Calculated properties

Q: What does rev-vdW-DF2//r2SCAN+rVV10 give for SiH3(NMe2) adsorbed on bare In0.5Ga0.5As(110) (coverage 0.69 × 10¹⁴ cm⁻², molecular state) (remark: the same calculation in r2SCAN+rVV10 missed its lab check; the alloy is an ordered stand-in)?
A: The adsorbate binding energy Eb (more negative = stronger binding) is -0.79 eV.

Task: estimate the HSE06 ΔSCF on r2SCAN+rVV10 geometries result for a C atom (bonded to H, O and 2 C; one of 4 alike) of intact adsorbed Ti(OiPr)4 on bare α-Al2O3(0001) (coverage 0.73 per nm²) (remark: its lab check passed, but had no case like this).
Answer: C 1s core-electron binding energy (CEBE) from the adsorbate-free substrate's vacuum level on a scale anchored to one measured line 291.57 eV

Q: What does GGA-PBEsol give for antipolar orthorhombic (Pbca) HfO2 with Si on 6.25% of the cation sites (clamped to the polar phase's (001) plane at +3% biaxial strain, in its own lowest orientation, one quasi-random Hf30Si2O64 cell) (remark: not checked against measurements)?
A: The energy relative to the monoclinic film is 133.2 meV per formula unit.

Q: What does optB88-vdW//rev-vdW-DF2 give for the reaction Mo((CH3)3CN)2(N(CH3)2)2(g) + 4 O3(g) → Mo(s) + 12 CO(g) + 15 H2(g) + 2 N2(g) (remark: this method missed its lab check, putting depositions too far uphill)?
A: The electronic energy of reaction is -9.53 eV, the reaction Gibbs energy at 200 °C with all gaseous species at partial pressures of 1 bar is -28.92 eV, the reaction Gibbs energy at 300 °C with all gaseous species at partial pressures of 1 bar is -32.21 eV and the reaction Gibbs energy at 400 °C with all gaseous species at partial pressures of 1 bar is -35.52 eV.

Task: estimate the scalar-relativistic r2SCAN result for a two-atom system of uncharged Na and Lu in free space (lowest electronic state found, relative to the separated-atom limit) (remark: not checked against measurements).
Answer: interaction potential at an internuclear distance of 1.2 Å 41.17 eV, interaction potential at an internuclear distance of 1.3 Å 28.26 eV, interaction potential at an internuclear distance of 1.4 Å 19.58 eV, interaction potential at an internuclear distance of 1.5 Å 13.66 eV, interaction potential at an internuclear distance of 1.6 Å 9.544 eV and interaction potential at an internuclear distance of 1.8 Å 4.880 eV

Task: estimate the HSE06 + transition-state theory with a kT/h prefactor result for an O vacancy near the interface of amorphous SiO2 on amorphous InGaZnO4 (model 2) (2.1 Å into the amorphous InGaZnO4 from interface 2, total charge 0, reaction: the O vacancy + H2 → 2 H on its cations) (remark: one path at one site in one model; the H2 is bound to the site; not checked against measurements).
Answer: log10 of the ZPE-corrected reverse rate constant in s⁻¹ at 125 °C -2.1 and log10 of the ZPE-corrected reverse rate constant in s⁻¹ at 400 °C 4.3

Q: What does r2SCAN+rVV10 give for antipolar o-Hf0.5Zr0.5O2 (Pbca) with Ge substituted at 6.25% of the cation sites (epitaxially strained to the (001) plane of the polar phase at +1% biaxial strain, in its own lowest-energy orientation, single Hf15Zr15Ge2O64 SQS)?
A: The effective coordination of Ge atoms is 5.3, the mean bond distance of Ge to its bonded neighbours is 1.922 angstrom, the effective coordination of Hf atoms is 6.8, the mean bond distance of Hf to its bonded neighbours is 2.142 angstrom, the effective coordination of Zr atoms is 6.7 and the mean bond distance of Zr to its bonded neighbours is 2.154 angstrom.

Q: What does LAK with a full core hole on r2SCAN geometries give for an O atom (neighbours Ga at 1.91 Å (which has 4 O), In at 2.14 Å (5 O), In at 2.14 Å (5 O); 2.58 Å from the defect) at an O vacancy (charge +2; the missing O was bonded to 3 In; nearest metals In at 2.1 Å, In at 2.2 Å, In at 2.6 Å, In at 2.7 Å and Zn at 3.6 Å) in amorphous mixed oxide of indium, gallium and zinc in the atomic proportions 3:1:2 (remark: such values missed their lab check; a learned potential made the glass)?
A: The defect-induced shift of the same atom's O K-edge onset is -0.10 eV and the E_centroid(with defect) − E_centroid(without defect) for the same atom's O K-edge absorption is -0.19 eV.

Task: estimate the HSE06-D3(BJ)//r2SCAN+rVV10 result for the reaction SnH4(g) → SnH3* + H* (dissociative adsorption) at neighbouring atoms of two dimers in one row (bare Si and bare Si) on H-terminated Si(001)-(2×1) except at the reaction site (2.36 nm² supercell) (remark: not checked against measurements).
Answer: reactant adsorption energy (negative if bound) -0.62 eV and reaction energy relative to the separated reactants -2.95 eV

Task: estimate the RPBE result for Sb substituting for Si at the tetragonal WSi2(110)/Ti-terminated TiN(111) coincidence interface (A = 0.71 nm² per solute, coincidence lattice of 4:9 surface meshes, azimuthal rotation 0.2°, TiN strained by 1.2% and 0.4%) (remark: the same calculation in r2SCAN missed its lab check; an idealized interface, with no sites tried inside the TiN; the conductor would break within itself first).
Answer: Rice-Wang change in work of separation per solute atom, solute on the WSi2 fracture surface (negative if embrittling) -2.27 eV

Q: What does LDA give for cation-deficient rocksalt GaN with 18.8% Ti and 6.25% compensating vacancies on the cation sublattice (zero pressure, one Ga36Ti9N48 SQS) (remark: the same calculation in r2SCAN+rVV10 missed its lab check)?
A: The energy difference from the wurtzite phase, E − E_wurtzite is 449.2 meV per formula unit.

Task: estimate the transition-state theory on r2SCAN+rVV10 (no better than guessing on published processes) result for the initial uptake of bis(ethylcyclopentadienyl)ruthenium with no inhibitor on amorphous MoO3 with 4.1 OH per nm² (a model of molybdenum's native oxide) versus methylated amorphous SiO2 (a model of SiOCH), with 2.8 Si-CH3 and 1.4 OH per nm² (precursor at 10 Pa) (remark: this method missed its lab check on sticking probabilities; first steps on ideal surfaces, not a film's selectivity; one patch of a glass that a learned potential made; the limits are for a further step that takes 1 s or no time; the slab may have a lower form; this approach missed its lab check on selectivity; uptake on SiOCH may be too high).
Answer: lower-bound estimate of the decadic logarithm of the uptake-rate ratio of oxidised Mo to SiOCH at 150 °C 13.5, lower-bound estimate of the decadic logarithm of the uptake-rate ratio of oxidised Mo to SiOCH at 250 °C 13.6, upper bound on log10(rox-Mo/r_SiOCH) at 150 °C 22.8 and upper bound on log10(rox-Mo/r_SiOCH) at 250 °C 18.6

Q: What does HSE06 (partly with r2SCAN force constants) + T-matrix and Boltzmann transport give for Na substituting for C in β-silicon carbide (charge state +3, off-center Na, free-carrier scattering neglected, defect concentration 1×10²⁰ cm⁻³) (remark: the same calculation in r2SCAN missed its lab check on dopants that give free carriers; the defect's scattering is probably a little low; from a small supercell, whose images affect the defect strongly; rough, as an atom is too loosely held to be harmonic)?
A: The lattice thermal conductivity κL at 300 K for a boundary mean free path of 20 nm is 28.1 W m⁻¹ K⁻¹, the lattice thermal conductivity κL at 300 K for a boundary mean free path of 100 nm is 58.6 W m⁻¹ K⁻¹ and the lattice thermal conductivity κL at 300 K for a boundary mean free path of 1000 nm is 93.3 W m⁻¹ K⁻¹.

Q: What does ωB97M-V//r2SCAN+rVV10 give for the reaction O-H* + SiMe3(OEt) → O-SiMe2(OEt)* + CH4 (first ligand exchange) on α-cristobalite SiO2(101) surface with a single-silanol density of 4.9 nm⁻² (1.63 nm² supercell) (remark: r2SCAN+rVV10 missed its lab check on barriers)?
A: The energy barrier measured from the adsorbed state is 2.10 eV, the ETS − E(separated reactants) is 1.23 eV, the Ea,rev (from adsorbed products) is 3.39 eV and the ΔE‡_overall, largest rise from any state to a subsequent one, desorption step included is 2.10 eV.

Task: estimate the r²SCAN result for an O atom (bonded to 1 In, 1 Ga and 1 Zn; 3.37 Å from the defect) at interstitial H (charge -1; as a hydroxyl; nearest metals In at 2.6 Å, In at 2.7 Å, Zn at 2.8 Å, Ga at 2.8 Å and Zn at 3.2 Å) in amorphous mixed oxide of indium, gallium and zinc in the atomic proportions 2:1:1 (remark: such values missed their lab check; a learned potential made the glass; it may ionize in a larger cell; metals trap two of the electrons, and in HSE06 such forms are almost never as stable as charge +1).
Answer: ¹⁷O QCC (C_Q) 4.90 MHz and ηQ 0.59

Q: What does r²SCAN give for a Zn atom (bonded to 4 O; 3.86 Å from the defect) at interstitial H (charge -1; as H on metal; nearest metals In at 1.8 Å, Zn at 2.3 Å, Zn at 2.6 Å, Zn at 2.7 Å and In at 3.2 Å) in amorphous In-Zn mixed oxide with a molar In-to-Zn ratio of 1:1 (remark: not checked against measurements; a learned potential made the glass; usually not the lowest form at this charge; without the cell's charged background, about 0.2 eV higher per unit of positive charge; with the core hole its sign may differ)?
A: The initial-state Zn 1s core-level binding energy shift relative to the Zn average in the defect-free film is -0.06 eV and the initial-state ΔBE(Zn 1s) vs. the same atom without the defect is 0.12 eV.

Task: estimate the r2SCAN+rVV10 result for antipolar orthorhombic (Pbca) ZrO2 with Y on 12.5% of the cation sites and compensating vacancies on 3.12% of the O sites, with the dopants clustered on neighbouring sites (Zr28Y4O62 periodic cell, no epitaxial constraint, relaxed lattice).
Answer: min(apc, bpc, cpc) 5.084 angstrom, intermediate pseudocubic lattice parameter 5.152 angstrom and largest of the three pseudocubic cell lengths 5.256 angstrom

Task: estimate the r²SCAN result for an O atom (bonded to 1 In, 1 Ga and 2 Zn; 3.10 Å from the defect) at interstitial H (charge +1; as a hydroxyl; nearest metals Zn at 2.3 Å, In at 2.5 Å, Zn at 2.8 Å, In at 2.9 Å and Zn at 3.1 Å) in amorphous InGaZnO4 (cooled at 270 K/ps) (remark: not checked against measurements; a learned potential made the glass; without the cell's charged background, about 0.2 eV higher per unit of positive charge; with the core hole its sign may differ).
Answer: initial-state O 1s core-level binding energy shift relative to the O average in the defect-free film 0.19 eV and initial-state ΔBE(O 1s) vs. the same atom without the defect 0.03 eV

Task: estimate the r2SCAN+rVV10 result for single Sn atom on bicrystalline freestanding monolayer h-BN, 21.8° tilt boundary, 5-7 ring structure with B-B bonds (at the saddle point for penetration through the sheet).
Answer: E_def(sheet) 10.67 eV

Q: What does GGA-PBEsol give for Hf0.5Zr0.5O2 (Pca2₁) doped with Si at 6.25% of the cation sublattice ((111) film, 0% biaxial strain, Hf15Zr15Si2O64 SQS cell, single domain, axis 1 = long axis, axis 3 ∥ P (fluorite reference)) (remark: not checked against measurements)?
A: The stress-form piezoelectric constant (e33) is -1.61 C/m², the stress-form piezoelectric constant (e31) is -1.85 C/m², the stress-form piezoelectric constant (e32) is -1.50 C/m², the stress-form piezoelectric constant (e15) is -0.36 C/m² and the stress-form piezoelectric constant (e24) is 0.84 C/m².

Q: What does rev-vdW-DF2 on r2SCAN+rVV10 geometries give for the reaction Si-H + HF → Si-F + H2 of one molecule with one Si-H bond in a-Si:H with C_H = 10 at.% (simulation cell: H12Si108) (at one 1.49 Å bond picked as typical, with the attacked Si bonded to 2 H and 2 Si, and the leaving H to 1 Si) (remark: not checked against measurements; a learned potential made the glass; some cells of the glass have a lower form)?
A: The initial-state energy (molecule next to the bond) referenced to the free gas and the bare glass is 0.33 eV.

Task: estimate the scalar-relativistic r2SCAN result for an isolated pair of neutral Co and Pt atoms (lowest electronic state found, spin-unrestricted).
Answer: net number of unpaired electrons at 0.9 Å 3, net number of unpaired electrons at 1 Å 3, net number of unpaired electrons at 1.1 Å 3, net number of unpaired electrons at 1.2 Å 3, net number of unpaired electrons at 1.3 Å 3 and net number of unpaired electrons at 1.4 Å 3

Q: What does binary-encounter-Bethe (BEB) theory on Hartree-Fock orbitals with an ωB97M-V threshold give for gaseous Cu(NH3) (name: amminecopper) (remark: not checked against measurements; Hartree-Fock's electronic state may differ from DFT's)?
A: The maximum total ionisation cross section by electron impact is 6.95 Å² and the electron energy E_max at peak ionization cross section is 74 eV.

Task: estimate the GGA-PBEsol result for the band of the bend of GeH bonded to two Ge (the lower in wavenumber of 2 such; one mode per cell) at the reacting site after the step GeH3* → GeH* + H2(g) (at the two atoms of one dimer (Ge-GeH3 and Ge-H)) on otherwise H-covered Ge(001)-2×1 (2.6 nm² cell) (remark: not checked against measurements; the product may have lower forms; rough, from few k-points).
Answer: sum of the two in-plane components of the infrared intensity per cell 42 km/mol